| formula | symmetry | method | result |
|---|---|---|---|
| potassium tetraperoxoniobate (K3Nb(O2)4) | I-42m | r2SCAN | refractive index n⊥ for polarisation normal to c 1.631; n (E ∥ c) 1.636 |
| Sc11Nb3O24 | P1 | r2SCAN | n for E ∥ (θ = 50° from z, φ = 44° from x) 2.163; n for E ∥ (θ = 45° from z, φ = −101° from x) 2.212; n for E ∥ (θ = 72° from z, φ = 150° from x) 2.226 |
| Mg4SiS6 | Cc | r2SCAN | n for E ∥ (θ = 57° from z, φ = 180° from x) 2.035; refractive index for polarisation parallel to the b-axis 2.062; n for E ∥ (θ = 33° from z, φ = 0° from x) 2.067 |
| SrSnSi3O9 | P-6c2 | r2SCAN | refractive index n⊥ for polarisation normal to c 1.650; n (E ∥ c) 1.641 |